Calculated properties

TiTaGe4 (F222, no. 22), +1% equibiaxial strain in (100) by AM05 -> DOS within ~0.2 eV of EF 0.358 states/eV per atom
ordered In0.75Al0.25As (Cm, no. 8), -2% strain applied along the [100] axis by PBE (remark: doubtful: the gap is so narrow that the bands may be crossed or inverted) -> theoretical Eg^dir 0.093 eV
AgIn (P-6m2, no. 187) by PBE+D3(BJ) -> DOS within ~0.2 eV of EF 0.284 states/eV per atom
tungsten phosphide (WP) (F-43m, no. 216) by TPSS (remark: doubtful: it includes the strain energy of another functional's geometry) -> relative energy E_rel vs. the WC-type polymorph 1084 meV per atom
MgAu2C2 (P-3m1, no. 164) by PET-OMat-S (machine-learned potential) -> volume per atom 14.3 Å³/atom
WC-type molybdenum mononitride (P-6m2, no. 187), -3% equibiaxial strain in (0001) by PBEsol -> length of lattice vector a 2.760 Å, cell parameter along the c axis 2.882 Å, density ρ 9.599 g/cc, ⟨dNN⟩ 2.149 Å, distance from nitrogen to the closest atom in its first coordination shell 2.149 Å, distance from N to its farthest first-shell neighbor 2.149 Å; vs observed: unstrained MoN (Bh, P-6m2): a = 2.87, c = 2.81 Å; unstrained MoN (hexagonal): density = 9.2 g/cm³ (298 K)
Na2BaSnO4 (P-6m2), on the lattice of Na2PbSnO4 by PBE -> DOS within ~0.2 eV of EF 0.115 states/eV per atom
CrTaSe4, ultrathin sheet, uniaxial strain of +1.6% parallel to the shortest primitive vector, no Poisson relaxation by PBEsol -> ⟨dNN⟩ 2.499 Å, height difference Δz between the highest and lowest atoms 3.191 Å, distance from tantalum to the closest atom in its first coordination shell 2.549 Å, distance from Ta to its farthest first-shell neighbor 2.581 Å
ordered In0.75Al0.25N (Pm, no. 6), +1.5% equibiaxial strain in (100) by r²SCAN -> distance from N to its farthest first-shell neighbor 2.252 Å, out-of-plane strain normal to (100) -1.066 %
15R-zinc sulphide (R3m, no. 160), -2.4% strain applied along the [11-20] axis by PBE -> hole eff. mass (directional harmonic avg.) 0.433 mₑ, E_strain 3.188 meV per atom, σ (uniaxial, tension positive) -2.055 GPa; vs observed: unstrained ZnS (phase not stated): hole mass = 0.58 m_e
SnPbGe2Si16 (Pm, no. 6), +4.5% equibiaxial strain in (001) by GFN1-xTB (tight binding) -> volume per atom 25.1 Å³/atom
BaPbZrRuO6 (P4mm, no. 99) by PBE -> formation enthalpy -2.10 eV atom⁻¹